First-principles data

Q: What does r²SCAN give for zinc thiogallate in #121?
A: The absolute value of eQV_zz/h at the gallium nucleus is 1.94 MHz, the max. NQR freq. (Ga) is 0.972 MHz, the EFG tensor eigenvalue Vzz for S is -10.6 ×10²¹ V/m², the S-site field-gradient asymmetry parameter is 0.47, the absolute value of eQV_zz/h at the sulfur nucleus is 17.8 MHz and the max. NQR freq. (S) is 9.24 MHz.

Task: estimate the r²SCAN result for Nb2RuPd in #123.
Answer: absolute value of eQV_zz/h at the ruthenium nucleus 85.0 MHz, max. NQR freq. (Ru) 25.5 MHz, EFG tensor eigenvalue Vzz for Pd 0.59 ×10²¹ V/m², Pd-site field-gradient asymmetry parameter 0.00, absolute value of eQV_zz/h at the palladium nucleus 9.47 MHz and max. NQR freq. (Pd) 2.84 MHz